Crystal; Space group; Method; Drude plasma frequency [eV]
Zr3AlC2 MAX phase; -; r2SCAN+rVV10, from the optical spectrum; 3.47
Ti5C4N; R-3m; r2SCAN+rVV10, from the optical spectrum; 4.24